{"compound": "Be1 Hg2 Mg1 Te4", "space_group": "I-42m, #121", "method": "DFT (LDA)", "E_form [eV atom⁻¹]": -0.3}
{"compound": "Cd1 Mg1 S3 Sn1", "space_group": "P3m1, #156", "method": "PET-OMat-S (machine-learned potential)", "remark": "without LO-TO splitting", "highest optical phonon frequency at Γ [1/cm]": 277}
{"compound": "Al5 Rh3", "space_group": "P-6m2, #187", "method": "DFT (PBEsol)", "compression modulus [GPa]": 135}
{"compound": "B1 Br2 K1 Mg2 O3", "space_group": "R32, #155", "method": "DFT (r2SCAN)", "total (electronic + ionic) dielectric constant": 4}
{"compound": "Hf1 Mo2 N2", "space_group": "Immm, #71", "method": "DFT (PBEsol)", "E_form [eV atom⁻¹]": -0.8}
{"compound": "Co1 Cu2 In2", "space_group": "P3m1, #156", "method": "HSE12s", "remark": "doubtful", "maximum local spin moment [μ_B]": 2.046}
{"compound": "Cd1 Cl6 K2 Sn1", "space_group": "R-3, #148", "method": "SCAN", "remark": "doubtful: it includes the strain energy of another functional's geometry", "E_form [eV atom⁻¹]": -1.6}
{"compound": "Dy1 Ir1 Si3", "space_group": "I4mm, #107", "system": "+2% [100] uniaxial strain", "method": "DFT (r2SCAN)", "remark": "doubtful: the cells may be in different spin or electronic states, so their differences needn't come from the stated change", "V/N [Å3/atom]": 17}